DFT results

| Formula | Symmetry | Case | Theory | Remark | Result | expt. |
|---|---|---|---|---|---|---|
| Rb3NaW2O8 | P-3m1, no. 164 | - | r2SCAN | - | formation enthalpy -2.36 eV/atom | - |
| Li8PbO6 | R-3, no. 148 | at 300 K | r2SCAN | - | lattice contribution to the thermal conductivity parallel to a 3.8 W/(m K); lattice thermal conductivity along the b axis 3.8 W/(m K); phonon thermal conductivity parallel to c 4.0 W/(m K) | - |
| II-Ni4Nb2O9 | - | Ni 2p3/2 core level | HSE06 | - | core-level binding energy referenced to the VBM 851.36 eV | - |
| InSb2Se | C2/m | holes | r²SCAN+SOC | The undoped crystal's own electrons and holes change the coefficient by 10 μV/K or more up to 10¹⁹ per cm³ at 300 K, up to 10²⁰ at 600 K and up to 10²⁰ at 900 K, and the second set's often at heavier doping and lower temperature too. Those values hang on the overlap, and on giving electrons and holes the same relaxation time. r2SCAN can close a real gap. HSE06 gives these bands a gap of 0.17 eV | peak relaxation-time-normalized power factor at room temperature 5.7 ×10¹⁰ W/(m K² s); peak relaxation-time-normalized power factor at 600 K 15 ×10¹⁰ W/(m K² s); peak relaxation-time-normalized power factor at 900 K 22 ×10¹⁰ W/(m K² s) | - |
| YbI2 | P-3m1, no. 164 | at 300 K | r²SCAN+rVV10 | - | median group velocity of heat-carrying phonons along the direction of highest thermal conductivity 1.0 km/s; median τ of heat-carrying phonons along the κ_max direction 17 ps | - |
| MgBe2Te3 | Cc, no. 9 | electron transport | HSE06+SOC | - | absolute Seebeck coefficient S(T = 600 K) at doping level N = 1e+18 cm⁻³ -491 uV/K; absolute Seebeck coefficient S(T = 600 K) at doping level N = 1e+19 cm⁻³ -299 uV/K; absolute Seebeck coefficient S(T = 600 K) at doping level N = 1e+20 cm⁻³ -155 uV/K; absolute Seebeck coefficient S(T = 600 K) at doping level N = 1e+21 cm⁻³ -54 uV/K | - |
| Li2SrSnS4 | I-42m, no. 121 | - | r2SCAN | - | E_hull 0.0 meV/atom; cohesive energy 3.93 eV/atom; calculated density 3.23 g/cm3; ΔHf (incl. SOC) -1.425 eV/atom | density 3.296 g/cm³ (tetragonal, calculated from X-ray cell) |
| SrCrVO5 | C2/c, no. 15 | - | r²SCAN+U and HSE06 | - | low-frequency dielectric constant 11.4 | - |